Calculated properties

Calculations on In₃Ba₁₂O₄ (Im3̄) with r2SCAN+rVV10, for the best-conducting or the mean polarisation (remark: above a zero of ε1 at 0.37 eV that is too damped to count) yield an energy of the lowest plasmon for the best-conducting or the mean polarisation of 5.99 eV.
Calculations on SmTaN2 (P63/mmc) with r2SCAN, for the best-conducting or the mean polarisation (remark: above a zero of ε1 at 0.45 eV that is too damped to count) yield an energy of the lowest plasmon for the best-conducting or the mean polarisation of 3.07 eV.
With r2SCAN, for the best-conducting or the mean polarisation, we obtain for Ga₃AuSm (I4mm) (remark: above a zero of ε1 at 0.60 eV that is too damped to count) an energy of the lowest plasmon for the best-conducting or the mean polarisation of 13.79 eV.
With r2SCAN, for the best-conducting or the mean polarisation, we obtain for TaFeP (Pnma) (remark: above a zero of ε1 at 0.24 eV that is too damped to count) an energy of the lowest plasmon for the best-conducting or the mean polarisation of 23.54 eV.
Calculations on SnZrTe (P4/nmm) with r2SCAN, for the best-conducting or the mean polarisation (remark: above a zero of ε1 at 0.77 eV that is too damped to count) yield an energy of the lowest plasmon for the best-conducting or the mean polarisation of 16.56 eV.
Calculations on Mn₂ErB₆ (Immm) (wavelength: 633, thickness: 10) with r2SCAN, for the best-conducting or the mean polarisation (remark: above a zero of ε1 at 0.39 eV that is too damped to count) yield an energy of the lowest plasmon for the best-conducting or the mean polarisation of 21.28 eV.
With r2SCAN, for the best-conducting or the mean polarisation, we obtain for D03 GaFe₃ (Fm3̄m) (remark: above a zero of ε1 at 1.44 eV that is too damped to count) an energy of the lowest plasmon for the best-conducting or the mean polarisation of 16.21 eV.
Calculations on Sc4TeS2 (Cmcm) with r2SCAN+rVV10, for the best-conducting or the mean polarisation (remark: above a zero of ε1 at 2.59 eV that is too damped to count) yield an energy of the lowest plasmon for the best-conducting or the mean polarisation of 18.00 eV.
Calculations on NbTaC₂ (C2/m) with r2SCAN, for the best-conducting or the mean polarisation (remark: above a zero of ε1 at 2.49 eV that is too damped to count) yield an energy of the lowest plasmon for the best-conducting or the mean polarisation of 18.26 eV.
Calculations on Y4Ni2GaGe4 (C2/m) with r2SCAN, for the best-conducting or the mean polarisation (remark: above a zero of ε1 at 0.72 eV that is too damped to count) yield an energy of the lowest plasmon for the best-conducting or the mean polarisation of 15.52 eV.
Calculations on TaMnPd6 (P4/mmm) with r2SCAN, for the best-conducting or the mean polarisation (remark: above a zero of ε1 at 0.45 eV that is too damped to count) yield an energy of the lowest plasmon for the best-conducting or the mean polarisation of 9.23 eV.
Calculations on aluminium with r2SCAN, for the best-conducting or the mean polarisation yield an energy of the lowest plasmon for the best-conducting or the mean polarisation of 16.10 eV.
With r2SCAN, for the best-conducting or the mean polarisation, we obtain for AlCo₃Fe₂ (P3̄m1) (remark: above a zero of ε1 at 1.10 eV that is too damped to count) an energy of the lowest plasmon for the best-conducting or the mean polarisation of 17.06 eV.
Calculations on Al₅Zn (P4/mmm) with r2SCAN, for the best-conducting or the mean polarisation yield an energy of the lowest plasmon for the best-conducting or the mean polarisation of 15.60 eV.
Calculations on Ti3Zn2Ga (Cmmm) with r2SCAN, for the best-conducting or the mean polarisation (remark: above a zero of ε1 at 0.85 eV that is too damped to count) yield an energy of the lowest plasmon for the best-conducting or the mean polarisation of 15.44 eV.
With r2SCAN, for the best-conducting or the mean polarisation, we obtain for AlZnCa₃ (Cmcm) (remark: above a zero of ε1 at 4.05 eV that is too damped to count) an energy of the lowest plasmon for the best-conducting or the mean polarisation of 10.55 eV.
With r2SCAN, for the best-conducting or the mean polarisation, we obtain for germanium ditelluride (P3̄m1) (wavelength: 633, thickness: 10) an energy of the lowest plasmon for the best-conducting or the mean polarisation of 6.10 eV.
With r2SCAN+rVV10, for the best-conducting or the mean polarisation, we obtain for Pd2SbPo (P-6m2) (remark: above a zero of ε1 at 7.61 eV that is too damped to count) an energy of the lowest plasmon for the best-conducting or the mean polarisation of 14.28 eV.
With r2SCAN, for the best-conducting or the mean polarisation, we obtain for TiPt4Zn3 (Pmma) (remark: above a zero of ε1 at 0.64 eV that is too damped to count) an energy of the lowest plasmon for the best-conducting or the mean polarisation of 13.29 eV.
Calculations on YZr2N3 (I4/mmm) with r2SCAN, for the best-conducting or the mean polarisation yield an energy of the lowest plasmon for the best-conducting or the mean polarisation of 2.56 eV.
Calculations on Sc2Cu2In (P4/mbm) with r2SCAN, for the best-conducting or the mean polarisation (remark: above a zero of ε1 at 2.03 eV that is too damped to count) yield an energy of the lowest plasmon for the best-conducting or the mean polarisation of 13.80 eV.
With r2SCAN, for the best-conducting or the mean polarisation, we obtain for HgCu₂Nd₂ (Cmmm) an energy of the lowest plasmon for the best-conducting or the mean polarisation of 12.32 eV.
Calculations on ZnLa₃Si₃ (Imm2) with r2SCAN, for the best-conducting or the mean polarisation (remark: above a zero of ε1 at 1.08 eV that is too damped to count) yield an energy of the lowest plasmon for the best-conducting or the mean polarisation of 13.23 eV.
Calculations on BiY₂O₂ (I4/mmm) with r2SCAN+rVV10, for the best-conducting or the mean polarisation yield an energy of the lowest plasmon for the best-conducting or the mean polarisation of 2.32 eV.
With PBEsol, for the best-conducting or the mean polarisation, we obtain for BaAgO2 (P4/mmm) (wavelength: 633, thickness: 10) an energy of the lowest plasmon for the best-conducting or the mean polarisation of 2.26 eV and a photon energy at which transitions between bands give an ε2 of 1 for the best-conducting or the mean polarisation of 0.98 eV.
Calculations on Pt₃Hf₂ (I4/mmm) with r2SCAN+rVV10, for the best-conducting or the mean polarisation (remark: above a zero of ε1 at 1.81 eV that is too damped to count) yield an energy of the lowest plasmon for the best-conducting or the mean polarisation of 12.81 eV.
Calculations on ErNi5H6 (P3m1) with r2SCAN, for the best-conducting or the mean polarisation (remark: above a zero of ε1 at 2.15 eV that is too damped to count) yield an energy of the lowest plasmon for the best-conducting or the mean polarisation of 13.79 eV.
Calculations on Cu₁₅Ca₂Li₂ (R3̄m) with r2SCAN, for the best-conducting or the mean polarisation yield an energy of the lowest plasmon for the best-conducting or the mean polarisation of 7.68 eV.
Calculations on Ta₄BS₅ (C2/m) with r2SCAN, for the best-conducting or the mean polarisation yield an energy of the lowest plasmon for the best-conducting or the mean polarisation of 1.14 eV.
Calculations on GaLa₅Te₄ (I4/m) (wavelength: 633, thickness: 10) with PBEsol, for the best-conducting or the mean polarisation (remark: above a zero of ε1 at 0.67 eV that is too damped to count) yield an energy of the lowest plasmon for the best-conducting or the mean polarisation of 10.44 eV.
With r2SCAN, for the best-conducting or the mean polarisation, we obtain for Bi₂RhCa (P4/nmm) (remark: above a zero of ε1 at 4.33 eV that is too damped to count) an energy of the lowest plasmon for the best-conducting or the mean polarisation of 13.80 eV.
With r2SCAN, for the best-conducting or the mean polarisation, we obtain for Ga₃Ca₂Li (Cm) (remark: above a zero of ε1 at 1.18 eV that is too damped to count) an energy of the lowest plasmon for the best-conducting or the mean polarisation of 12.49 eV.